Computed values

Formula, System, Theory, Remark, no. of broken back bonds (whole cell)
"hydroxylated α-Al2O3(1-102), with 4.1 terminal OH and 4.1 bridging OH per nm², after adsorbing 3.3 HF per nm²", 1.22 nm² cell, r²SCAN+rVV10, the starting surface has a lower form, 0